With DFT-PBEsol, we obtain for a single Rh adatom at a B-type step on Rh(111) with Cu in every other edge site (remark: the adatom is metastable, as it's lower once it enters or rearranges the surface; the added element's arrangement is assumed) a distance to the closest Rh atom at the foot of the step of 2.51 angstrom, a q<sub>Bader</sub> at the step foot of -0.04 e and a Hirshfeld spin moment, absolute value, at the step's foot of 0.00 μB.
With r2SCAN+rVV10, we obtain for an isolated Cu adatom on one Rh layer pseudomorphic with Ru(0001) (remark: the added element's arrangement is assumed) a nearest-neighbour distance to Rh at the saddle point for the most facile hop of 2.41 angstrom, a z<sub>TS</sub> − z<sub>top</sub>(clean) for the lowest-barrier hop of 1.94 angstrom, a Bader charge at the transition state for the most favourable hop of 0.16 e and a magnitude of the Hirshfeld atomic spin population N↑ − N↓ of the adatom at the easiest hop's saddle point of 0.00 μB.